Computed values

Within r2SCAN, SrRh2Sb (R-3m) is found to have a mean interband ε″ (800–2500 nm) of 22.
Within r2SCAN, Y2CoInC (P4/mmm) is found to have a mean interband ε″ (800–2500 nm) of 33.
ZrTaSi2As2 (P4mm) was studied in r2SCAN, where its mean interband ε″ (800–2500 nm) equals 18.
rhombohedral Ba2CuGa6Rh (R-3m, rhombohedral) was studied in r2SCAN, where its mean interband ε″ (800–2500 nm) equals 38.
orthorhombic MgPd4Te (Amm2, orthorhombic) was studied in r2SCAN, where its mean interband ε″ (800–2500 nm) equals 27.
rhombohedral AgNiS2 (R-3m, rhombohedral) was studied in r2SCAN, where its mean interband ε″ (800–2500 nm) equals 12.
HfNiCuAl (P-6m2) was studied in r2SCAN, where its mean interband ε″ (800–2500 nm) equals 31.
Within r2SCAN, tetragonal Al2CrIr2NiTi2 (P-4m2, tetragonal) is found to have a mean interband ε″ (800–2500 nm) of 22.
hexagonal La3P5Ti (P63/mcm, hexagonal) was studied in r2SCAN, where its mean interband ε″ (800–2500 nm) equals 13.
Within r2SCAN, tetragonal Ge4Mn4YZr (P4/mmm, tetragonal) is found to have a mean interband ε″ (800–2500 nm) of 30.
Within r2SCAN, tetragonal CaRh3Ti2 (P4/mmm, tetragonal) is found to have a mean interband ε″ (800–2500 nm) of 36.
triclinic Al13Mo2 (P-1, triclinic) was studied in r2SCAN, where its mean interband ε″ (800–2500 nm) equals 36.
Within r2SCAN, orthorhombic Al2Ir (Pnma, orthorhombic) is found to have a mean interband ε″ (800–2500 nm) of 11.
Within r2SCAN, tetragonal CoGa5Yb (P4/mmm, tetragonal) is found to have a mean interband ε″ (800–2500 nm) of 31.
tetragonal MgRu5Ta4 (P4/mmm, tetragonal) was studied in r2SCAN, where its mean interband ε″ (800–2500 nm) equals 33.
Within r2SCAN, Y6Sn2ON (Fm-3m) is found to have a mean interband ε″ (800–2500 nm) of 20.
Zr5S2 (C2/c) was studied in r2SCAN, where its mean interband ε″ (800–2500 nm) equals 42.
Within r2SCAN, orthorhombic Ge4Pd4Zr3 (Immm, orthorhombic) is found to have a mean interband ε″ (800–2500 nm) of 33.
Within r2SCAN, orthorhombic Pt5Zn (Cmmm, orthorhombic) is found to have a mean interband ε″ (800–2500 nm) of 71.
Within r2SCAN, orthorhombic CoTe2 (Pnnm) is found to have a mean interband ε″ (800–2500 nm) of 24.
Within r2SCAN, hexagonal Rh6Si4Zr (P-6m2, hexagonal) is found to have a mean interband ε″ (800–2500 nm) of 29.
ScIn2Sn (P4/mmm) was studied in r2SCAN, where its mean interband ε″ (800–2500 nm) equals 52.
Within r2SCAN, monoclinic Au4Sc3Si2 (C2/m, monoclinic) is found to have a mean interband ε″ (800–2500 nm) of 36.
Y3Cu2B2N3 (I4/mmm) was studied in r2SCAN, where its mean interband ε″ (800–2500 nm) equals 6.6.
Within r2SCAN, orthorhombic Al3AuLa2 (Fmmm, orthorhombic) is found to have a mean interband ε″ (800–2500 nm) of 29.
Within r2SCAN, rhombohedral La2Rh3Si (R-3m, rhombohedral) is found to have a mean interband ε″ (800–2500 nm) of 33.
Within r2SCAN, Ni4Pd5Ag (P4/mmm) is found to have a mean interband ε″ (800–2500 nm) of 38.
Within r2SCAN, orthorhombic NiTiZr (Pnma, orthorhombic) is found to have a mean interband ε″ (800–2500 nm) of 38.
Pd15PtIn4 (P4/mmm) was studied in r2SCAN, where its mean interband ε″ (800–2500 nm) equals 50.
Ca2InAl (P4/mmm) was studied in r2SCAN, where its mean interband ε″ (800–2500 nm) equals 10.
Within r2SCAN, orthorhombic Au9Mg3Y2 (C222, orthorhombic) is found to have a mean interband ε″ (800–2500 nm) of 38.
Y2Ni4Al5 (Fmmm) was studied in r2SCAN, where its mean interband ε″ (800–2500 nm) equals 37.